crystal  system  functional  remark  result
aqueous ligand substitution [Ru(C2H8N2)2(H2O)2]³⁺ + C2H8N2 → [Ru(C2H8N2)3]³⁺ + 2 H2O  ligand, in any protonation state: ethylenediamine  PBE0-D3(BJ)/SMD//B3LYP-D4 with no outer waters  the same calculation in ωB97M-V/SMD missed its lab check; the method's mean absolute error on like measurements is 10.0 log units  binding constant expressed as log10 K at 25 °C 21.8
a shorted capacitor of wurtzite Al0.67Sc0.33N (0001) on Al(111) and under Ru(0001)  8 cation planes thick, ordered alloy with zigzag chains of the rarer cation, fcc Al and hcp Ru strained to fit the film, abrupt single-domain model, polarized away from the top interface, at the interface that the polarization points away from  r²SCAN+rVV10  not checked against measurements  areal density of N(film)–Ru(electrode) contacts 16.9 per nm²; min. contact length (film N to electrode Ru) 2.07 Å; mean contact distance d(N_film–Ru_electrode) 2.30 Å; areal density of Sc(film)–Ru(electrode) contacts 13.3 per nm²; min. contact length (film Sc to electrode Ru) 2.68 Å; mean contact distance d(Sc_film–Ru_electrode) 3.12 Å
one S atom on free-standing monolayer h-BN with a 21.8° tilt boundary of pentagons and heptagons, with B-B bonds  the relaxed defect's two sides differ, and one is called the upper  transition-state theory on HSE06-D3(BJ) on r²SCAN+rVV10 geometries  not checked against measurements; bonds of the sheet break open; a lower site may be missing; the atom probably desorbs more easily than it passes; rough, by a factor of ten or more; no tunnelling  log10 of the rate of crossing the barrier through the sheet in s⁻¹, from where it lands from above, 25 °C -69.9; log10 of the rate of crossing the barrier through the sheet in s⁻¹, from where it lands from above, 400 °C -23.9
SiH3N(CH3)2 adsorbate on delta-Ni2Si(100) indexed with b < a < c, Ni termination, precovered with Cl at 5.7 nm⁻²  1.05 nm² cell  r²SCAN+rVV10//rev-vdW-DF2  the same calculation in rev-vdW-DF2 missed its lab check on clean surfaces; the layer rearranges into a higher form than its reference, and a lower one may exist; it may split as it lands  surface binding energy of the adsorbate, Eb (negative if bound) -2.03 eV
V_O near the a-HfO2/a-Al2O3 interface  3.0 Å into the amorphous Al2O3 from interface 1, at a site bonded to 3 Al  DFT-HSE06  one site in one model; a metastable level; the glass itself may hold the carrier; not converged with the cell's size; a lower structure may be missing; this method missed its lab check  thermodynamic charge-state transition energy (+2/+1) measured from the valence band top of amorphous HfO2 4.73 eV; Ec − E(+2/+1), amorphous HfO2 0.82 eV; thermodynamic charge-state transition energy (+2/+1) measured from the valence band top of amorphous Al2O3 4.77 eV; Ec − E(+2/+1), amorphous Al2O3 0.67 eV
Mo(110) with no preadsorbed species  band of the up-and-down vibration of H bonded to three Mo (mixed with the in-plane vibration of H bonded to three Mo; the lower in wavenumber of 2 such; one mode per cell) at the reacting site after the step SiH3* → SiH2* + H* (earlier: SiH4 dissociates at its bond to H), 1.1 nm² cell  DFT-PBEsol  not checked against measurements; the product may have lower forms  out-of-plane IR intensity per cell 0.0 km/mol
gas-phase dissociative electron attachment e⁻ + IrCp(PH3) → Ir(PH3) + Cp⁻  -  CCSD(T)//ωB97X-D3(BJ)  not checked against measurements  thermochemical threshold Eth(0 K) 1.45 eV
transition state in the aqueous cleavage of the B-O bond of B(OH)2-OSi(OH)3 (a cluster model of borosilicate glass) by water  no further explicit waters, etchant at 1 mol/L, direct path with no adduct; at this point: B-O forms, B-O breaks and H transfer  ωB97M-V/SMD//B3LYP-D4  -  B-O Wiberg bond order (bond to the leaving group) 0.24; IAO-derived charge of the boron center 0.94 e; IAO partial charge of the leaving oxygen atom -1.09 e; forming-bond B–O Wiberg index 0.84